Computed values

Na2Te2 in P63/mmc / r2SCAN+rVV10 / volume: 31.4 Å³/atom
PbPtNb6 in F4_132 / DFT (r2SCAN) / volume: 18.2 Å³/atom